Cr8O21 (P-1): calculated and measured properties

### Formation energy
| source | value | notes |
|---|---|---|
| HSE06 hybrid DFT | -1.493 eV/atom | calculated |
| r2SCAN meta-GGA | -1.833 eV/atom | calculated |
| r²SCAN+U | -1.688 eV/atom | calculated |
| measured | -4677.7 kJ/mol, or -1.6718 eV/atom | formation enthalpy, 298 K |
| measured | -4743.6 kJ/mol, or -1.6953 eV/atom | formation enthalpy, 298 K |